First-principles data

According to MS0, a neutral Ti vacancy ($\mathrm{V_{Ti}}$) (14-fold site) in Ti$_6$Al$_2$P (P$\bar{6}$2m, #189) (54-atom cell, from the pure elements) (remark: doubtful: it includes the strain energy of another functional's geometry) has a formation enthalpy of 2.8 eV.
At the SevenNet-l3i5 (machine-learned potential) level, a neutral B interstitial in CaMg2Cu2 (C2/m) (45-atom cell, from the pure elements) (remark: doubtful) shows a formation enthalpy of 1.1 eV.
According to PET-OMAD-S (machine-learned potential), a neutral Pd vacancy ($\mathrm{V_{Pd}}$) (site 1 of 2) in MgPtPd$_4$ (Cmmm, #65) (36-atom cell, from the pure elements) has a formation enthalpy of 1.5 eV.
According to r²SCAN, a neutral Co vacancy in Mo2CoNi (P4/mmm) (32-atom cell, from the pure elements) has a formation enthalpy of 2.0 eV.
At the PBEsol level, a neutral Al vacancy (4-fold site) in RhZn2Al6 (P31m) (27-atom cell, from the pure elements) shows a formation enthalpy of 1.4 eV.
According to PBEsol, a neutral Cu-on-Al antisite ($\mathrm{Cu_{Al}}$) (next to 6 Al and 4 Cu) in ZrCu$_5$Al$_7$ (C2, #5) (26-atom cell, from the pure elements) has a formation enthalpy of -0.5 eV.
According to SevenNet-0+D3(BJ) (machine-learned potential), a neutral Ga vacancy (site 4 of 4) in Ga2BP3 (P3m1) (48-atom cell, from the pure elements) has a formation enthalpy of 1.6 eV.
According to LDA, a neutral Ge-on-vanadium antisite ($\mathrm{Ge_{V}}$) in Ti$_2$VGe$_2$ (P4/mbm, #127) (30-atom cell, from the pure elements) (remark: doubtful: it includes the strain energy of another functional's geometry) has a formation enthalpy of 1.3 eV.
According to PBEsol+D3, a neutral K interstitial in CsKCdSn (Amm2) (32-atom cell, from the pure elements) (remark: doubtful: it includes the strain energy of another functional's geometry) has a formation enthalpy of 0.4 eV.
At the HSE06 level, a neutral Zr vacancy ($\mathrm{V_{Zr}}$) in Sc$_3$ZrO (Pm$\bar{3}$m, #221) (40-atom cell, from the pure elements) (remark: doubtful: it includes the strain energy of another functional's geometry) shows a formation enthalpy of 0.4 eV.
At the HSE06 level, a neutral Br vacancy ($\mathrm{V_{Br}}$) (site 2 of 2) in Cs$_4$HClBr$_2$ (P2/m, #10) (32-atom cell, from the pure elements) shows a formation enthalpy of 4.2 eV.
According to r2SCAN+rVV10, a neutral Ti vacancy ($\mathrm{V_{Ti}}$) (site 1 of 3) in ScTi$_5$Co$_6$ (Immm, #71) (24-atom cell, from the pure elements) has a formation enthalpy of 3.2 eV.
At the optB88-vdW level, a neutral Ta vacancy ($\mathrm{Vac_{Ta}}$) in TaV$_2$Si$_6$ (C222, #21) (36-atom cell, from the pure elements) (remark: doubtful: it includes the strain energy of another functional's geometry) shows a formation enthalpy of 2.8 eV.
At the HSE06 level, a neutral Ge vacancy ($\mathrm{V_{Ge}}$) (site 3 of 3) in Mo$_2$Ge$_3$ (C2/m, #12) (30-atom cell, Mo-rich) (remark: doubtful: it includes the strain energy of another functional's geometry) shows a formation enthalpy of 2.8 eV.
At the SCAN level, a neutral Ge vacancy ($\mathrm{V_{Ge}}$) (site 1 of 6) in Sn$_4$Ge$_3$ (P1, #1) (28-atom cell, Sn-rich) (remark: doubtful: it includes the strain energy of another functional's geometry) shows a formation enthalpy of 1.4 eV.
At the r²SCAN level, a neutral Mg-on-Pd antisite ($\mathrm{Mg_{Pd}}$) (next to 6 Au, 2 Mg and 4 Pd) in Mg$_2$Pd$_5$Au$_5$ (C2/m, #12) (36-atom cell, from the pure elements) (remark: doubtful) shows a formation enthalpy of -1.1 eV.
At the PBEsol level, neutral He at an interstitial site ($\mathrm{He_{i}}$) in KAgZrF$_6$ (P312, #149) (27-atom cell, from the pure elements) shows a formation enthalpy of 0.1 eV.
According to LDA, neutral Li at an interstitial site ($\mathrm{Li_{i}}$) in yttrium fluoride (P$\bar{3}$c1, #165) (24-atom cell, F-rich) has a formation enthalpy of 2.3 eV.
According to r2SCAN+D3(BJ), a neutral S vacancy ($\mathrm{V_{S}}$) (site 6 of 6) in HfSnS$_3$Te (Cm, #8) (24-atom cell, from the pure elements) has a formation enthalpy of 4.8 eV.
According to MACE-MPA-0 (machine-learned potential), a neutral C interstitial ($\mathrm{C_{i}}$) in Ti$_3$PtC$_2$ (P6$_3$/mmc, #194) (48-atom cell, from the pure elements) has a formation enthalpy of 1.1 eV.
According to r2SCAN+SOC, a neutral Al interstitial ($\mathrm{Al_{i}}$) in Pt$_2$NiAl$_3$ (R3m, #160) (24-atom cell, from the pure elements) (remark: doubtful: it includes the strain energy of another functional's geometry) has a formation enthalpy of -2.7 eV.
According to r²SCAN, a neutral Pd-on-Au antisite in Pd9Ni2Au (P4/mmm) (48-atom cell, from the pure elements) has a formation enthalpy of 0.1 eV.
At the r²SCAN level, a neutral C vacancy (next to 2 Nb and 4 Ta) in Ta5Nb2MoC8 (C2/m) (32-atom cell, from the pure elements) shows a formation enthalpy of 0.8 eV.
According to PET-OMAD-S (machine-learned potential), a neutral In-on-Pd antisite ($\mathrm{In_{Pd}}$) in HfPd$_4$In$_3$ (I4/mmm, #139) (32-atom cell, from the pure elements) has a formation enthalpy of 2.0 eV.